| formula | case | functional | remark | shortest bond from adsorbate N to surface Si [Å] | shortest bond from adsorbate N to surface N [Å] |
|---|---|---|---|---|---|
| atomic N adsorbed on amorphous Si3N4 with 4.3 F and 4.3 NH per nm² | coverage of 0.86 × 10¹⁴ cm⁻² | r2SCAN+rVV10 | one small patch, and a learned potential made the glass; the surface is metastable, as it has a lower form; a bond of the surface opens | 1.70 | 1.32 |